Computed values

Q: What does GGA-PBEsol give for SnZn$_{2}$Ru$_{4}$Ge (P4/mmm, No. 123) (1/1 superlattice)?
A: The ΔE$_{f}$ is -0.05 eV atom⁻¹.

Q: What does vdW-DF2 give for HfTiGe2 (Amm2) (remark: doubtful: this method may have relaxed the cell to another structure than the given one)?
A: The ΔE$_{f}$ is -0.23 eV atom⁻¹.

Q: What does PBEsol+D3 give for In2PSb (P-4m2)?
A: The ΔE$_{f}$ is -0.08 eV atom⁻¹.

Q: What does GGA-PBEsol give for antiperovskite Ti3InC (Pm-3m)?
A: The ΔE$_{f}$ is -0.63 eV atom⁻¹.

Q: What does r²SCAN give for PbHg$_{2}$GeO$_{6}$ (R32, No. 155) (2/2 superlattice) (remark: doubtful: it includes the strain energy of another functional's geometry)?
A: The ΔE$_{f}$ is -0.91 eV atom⁻¹.

Task: estimate the DFT-LDA result for Ti$_{2}$SiPb (Pmmm, No. 47) (remark: doubtful: the cell's symmetry or starting geometry may have kept it from a lower structure).
Answer: ΔE$_{f}$ -0.18 eV atom⁻¹

Task: estimate the DFT-LDA result for an isolated sheet of ordered In$_{0.5}$Ga$_{0.5}$S (remark: doubtful: it includes the strain energy of another functional's geometry).
Answer: ΔE$_{f}$ -0.60 eV atom⁻¹

Task: estimate the GGA-PBE result for Ni$_{2}$Pt$_{2}$Fe$_{3}$Mn (Amm2, No. 38) (remark: doubtful: it includes the strain energy of another functional's geometry).
Answer: ΔE$_{f}$ -0.09 eV atom⁻¹

Q: What does GGA-PBE give for Na6ZnAlSn (Cm) (1 + 1 superlattice)?
A: The ΔE$_{f}$ is -0.03 eV atom⁻¹.

Task: estimate the GGA-PBE result for ordered Ta$_{0.25}$Nb$_{0.75}$N (Pmm2, No. 25).
Answer: ΔE$_{f}$ -1.13 eV atom⁻¹

Task: estimate the r²SCAN result for Ni$_{2}$BaP$_{2}$ (I4/mmm, No. 139) (remark: doubtful: it includes the strain energy of another functional's geometry).
Answer: ΔE$_{f}$ -0.87 eV atom⁻¹

Q: What does revPBE give for TiHfGe$_{2}$Si$_{2}$ (F222, No. 22) (1/1 superlattice)?
A: The ΔE$_{f}$ is -0.41 eV atom⁻¹.

Q: What does GGA-PBEsol give for PtSnS$_{2}$SeTe (Pm, No. 6) (2/2 superlattice)?
A: The ΔE$_{f}$ is -0.34 eV atom⁻¹.

Task: estimate the MACE-MPA-0 (machine-learned potential) result for Al2CO (R3m).
Answer: ΔE$_{f}$ -1.18 eV atom⁻¹

Task: estimate the DFT-LDA result for ordered AlAs$_{0.5}$P$_{0.5}$ (R3m, No. 160).
Answer: ΔE$_{f}$ -0.53 eV atom⁻¹

Q: What does LAK give for CuPt-ordered GaAlAs2 (R3m) (remark: doubtful: it includes the strain energy of another functional's geometry)?
A: The ΔE$_{f}$ is -0.54 eV atom⁻¹.